Computed values

[transition-state theory on HSE06-D3(BJ)//r2SCAN+rVV10] otherwise hydrogen-covered, 2×1-reconstructed (001) surface of silicon, reaction F* + H* → HF(g) (recombinative desorption) at the two atoms of one dimer (Si-F and Si-H), cell area 2.36 nm² (remark: r2SCAN+rVV10 missed its lab check on barriers; the products lie above the transition state; the saddle may be that of another motion): base-10 logarithm of the rate constant in s⁻¹ for crossing the activation barrier at 400 °C = -6.9, base-10 logarithm of the rate constant in s⁻¹ for crossing the activation barrier at 600 °C = -2.1, base-10 logarithm of the rate constant in s⁻¹ for crossing the activation barrier at 800 °C = 1.0, base-10 logarithm of the rate constant in s⁻¹ for crossing the activation barrier at 1000 °C = 3.1
[transition-state theory on rev-vdW-DF2//r2SCAN+rVV10] H-covered Si(001)-2×1, with its top layer of Ge, reaction H* + H* → H2(g) (recombinative desorption; both atoms leave one Ge atom) with both atoms from the first of two neighbouring top atoms that aren't dimerised (GeH-H and GeH-H), 2.36 nm² cell (remark: r2SCAN+rVV10 missed its lab check on barriers): log₁₀ of the first-order rate constant for barrier crossing at 400 °C, in s⁻¹ = 2.7, log₁₀ of the first-order rate constant for barrier crossing at 600 °C, in s⁻¹ = 5.3, log₁₀ of the first-order rate constant for barrier crossing at 800 °C, in s⁻¹ = 6.9, log₁₀ of the first-order rate constant for barrier crossing at 1000 °C, in s⁻¹ = 8.0
[transition-state theory on ωB97M-V//r2SCAN+rVV10 with a CCSD(T) cluster correction] α-cristobalite SiO2(101) with 4.9 single silanols per nm², reaction O-InMe2* + H2O + H2O → O-InMe(OH)* + CH4 + H2O (co-reactant's ligand exchange; following O-H* + InMe3 → O-InMe2* + CH4; the grafted In is bonded to one O and one OH of the surface), 1.63 nm² cell (remark: r2SCAN+rVV10 missed its lab check on barriers): log10(k/s⁻¹) from the adsorbed state at 100 °C = -3.9, log10(k/s⁻¹) from the adsorbed state at 200 °C = -0.3, log10(k/s⁻¹) from the adsorbed state at 300 °C = 2.0, log10(k/s⁻¹) from the adsorbed state at 400 °C = 3.6
[transition-state theory on ωB97M-V//r2SCAN+rVV10] hydroxylated monoclinic HfO₂(1̄11) with 2.3 terminal and 2.3 bridging OH/nm², reaction O-H* + Ru(EtCp)2 → O-Ru(EtCp)* + EtCpH (first ligand exchange), 1.31 nm² supercell (remark: r2SCAN+rVV10 missed its lab check on barriers; the products lie above the transition state; the reference surface relaxed to a lower form): log10(k/s⁻¹) from the adsorbed state at 100 °C = -17.0, log10(k/s⁻¹) from the adsorbed state at 200 °C = -10.7, log10(k/s⁻¹) from the adsorbed state at 300 °C = -6.6, log10(k/s⁻¹) from the adsorbed state at 400 °C = -3.7
[transition-state theory on ωB97M-V//r2SCAN+rVV10] 2×2-reconstructed GaN(0001) surface with N adatoms and H coverage, reaction H* + H* → H2(g) (recombinative desorption) at an adatom and the nearest rest atom (N-H and Ga-H), 1.05 nm² supercell (remark: r2SCAN+rVV10 missed its lab check on barriers): log₁₀ of the first-order rate constant for barrier crossing at 700 °C, in s⁻¹ = -3.8, log₁₀ of the first-order rate constant for barrier crossing at 900 °C, in s⁻¹ = -0.8, log₁₀ of the first-order rate constant for barrier crossing at 1100 °C, in s⁻¹ = 1.3
[transition-state theory on r2SCAN+rVV10] otherwise hydrogen-terminated Ge(001) 2x1 surface, reaction SiH2Cl* → SiH* + HCl(g) (elimination from an adsorbed fragment; the group's Cl leaves with one of its own H atoms) at the two atoms of one dimer (Ge-SiH2Cl and Ge-H), 2.56 nm² supercell (remark: not checked against measurements): log10(k/s⁻¹) from the start of the reaction path at 300 °C = -10.9, log10(k/s⁻¹) from the start of the reaction path at 400 °C = -7.2, log10(k/s⁻¹) from the start of the reaction path at 500 °C = -4.5
[transition-state theory on r2SCAN+rVV10] hydroxylated β-Ga2O3(010), with 5.8 terminal OH and 5.8 bridging OH per nm², reaction O-H* + InMe2(dmp) → O-InMe(dmp)* + CH4 (first ligand exchange; dmp = 3-dimethylaminopropyl), 1.37 nm² cell (remark: this method missed its lab check on barriers; a higher saddle may lie on the way; a lower path may exist): log10(k/s⁻¹) from the adsorbed state at 100 °C = 3.7, log10(k/s⁻¹) from the adsorbed state at 200 °C = 5.5, log10(k/s⁻¹) from the adsorbed state at 300 °C = 6.6, log10(k/s⁻¹) from the adsorbed state at 400 °C = 7.4
[transition-state theory on rev-vdW-DF2//r2SCAN+rVV10] AlN(101̄0) with NH₂ on every surface Al and H on every surface N, one per atom, reaction N-H* + Hf(NEtMe)4 → N-Hf(NEtMe)3* + HNEtMe (first ligand exchange), 0.93 nm² supercell (remark: r2SCAN+rVV10 missed its lab check on barriers; crowded by its periodic images): log10(k/s⁻¹) from the adsorbed state at 100 °C = 3.5, log10(k/s⁻¹) from the adsorbed state at 200 °C = 5.4, log10(k/s⁻¹) from the adsorbed state at 300 °C = 6.7, log10(k/s⁻¹) from the adsorbed state at 400 °C = 7.6
[transition-state theory on rev-vdW-DF2//r2SCAN+rVV10] β-Si₃N₄(0001), surface coverage 6.0 NH₂ nm⁻² and 6.0 NH nm⁻², reaction N-H* + Si(nPr)(OMe)3 → N-Si(nPr)(OMe)2* + MeOH (first ligand exchange), 1.50 nm² supercell (remark: r2SCAN+rVV10 missed its lab check on barriers; a higher saddle may lie on the way): log10(k/s⁻¹) from the adsorbed state at 100 °C = -1.9, log10(k/s⁻¹) from the adsorbed state at 200 °C = 1.0, log10(k/s⁻¹) from the adsorbed state at 300 °C = 2.9, log10(k/s⁻¹) from the adsorbed state at 400 °C = 4.2
[transition-state theory on ωB97M-V//r2SCAN+rVV10] 4H-polytype SiC(0001) covered by H, reaction H* + H* → H2(g) (recombinative desorption) at two neighbouring top atoms (Si-H and Si-H), 0.98 nm² supercell (remark: r2SCAN+rVV10 missed its lab check on barriers; a spin crossing wasn't calculated): log₁₀ of the first-order rate constant for barrier crossing at 1100 °C, in s⁻¹ = 2.1, log₁₀ of the first-order rate constant for barrier crossing at 1350 °C, in s⁻¹ = 4.2, log₁₀ of the first-order rate constant for barrier crossing at 1600 °C, in s⁻¹ = 5.7
[transition-state theory on rev-vdW-DF2//r2SCAN+rVV10] α-AlF₃(011̄2) with an added AlF₃ monomer, ligand transfer F* + AlCl2(CH3) → Cl* + AlFCl(CH3), which hands Cl to the added Al atom (originally bonded to 5 F), 1.92 nm² supercell (remark: r2SCAN+rVV10 missed its lab check on barriers; a higher saddle may lie on the way; a lower path may exist; the barrier may be largely the molecule's release from another site): log10(k/s⁻¹) from the adsorbed state at 150 °C = -17.7, log10(k/s⁻¹) from the adsorbed state at 250 °C = -11.7, log10(k/s⁻¹) from the adsorbed state at 350 °C = -7.6
[transition-state theory on r2SCAN+rVV10] Al₀.₅Ga₀.₅As (110) surface, otherwise clean, reaction H* + H* → H2(g) (recombinative desorption) at two bonded surface atoms (Ga-H and As-H), 1.36 nm² supercell (remark: this method missed its lab check on barriers; a higher saddle may lie on the way; one random arrangement of the alloy): log₁₀ of the first-order rate constant for barrier crossing at 400 °C, in s⁻¹ = 3.3, log₁₀ of the first-order rate constant for barrier crossing at 550 °C, in s⁻¹ = 5.1, log₁₀ of the first-order rate constant for barrier crossing at 700 °C, in s⁻¹ = 6.4